Calculated properties

| formula | space group | case | method | remark | energy of substitution [eV] |
|---|---|---|---|---|---|
| LiSc2RuO6 | P21/c | Zr_{Sc} defect, 1-in-8 replacement | DFT-HSE06 | not the ground state | -0.8 |
| Cd5Zn3S7Se | P3m1 | P_{S} defect (site 5 of 7), 1-in-21 replacement | DFT-PBEsol | - | 2.2 |
| CoNi2Sn4 | R-3m | Zn_{Ni} defect, 1-in-8 replacement | DFT (LDA) | doubtful: it includes the strain energy of another functional's geometry | 0.5 |
| MgZnGa | P-6m2 | Li_{Zn} defect, 1-in-12 replacement | r²SCAN+D3(BJ) | doubtful: the cell's symmetry or starting geometry may have kept it from a lower structure | -0.4 |
| ordered InP0.75Sb0.25 | Pmm2 | Si_{In} defect (next to 2 P and 2 Sb), 1-in-16 replacement | DFT-HSE06 | doubtful: it includes the strain energy of another functional's geometry | 1.5 |
| LiBeSb | Cmc21 | Hg_{Li} defect, 1-in-8 replacement | DFT-r2SCAN | - | 2.9 |
| Y2Pt3NiGe4 | C222 | Ga_{Ge} defect (site 2 of 3), 1-in-12 replacement | BLYP | doubtful: it includes the strain energy of another functional's geometry | -0.5 |
| CdHg2S2Se | Cmc21 | Cl substituting for Se, 1 in 6 | PBEsol+D3(BJ) | doubtful: it includes the strain energy of another functional's geometry | -0.1 |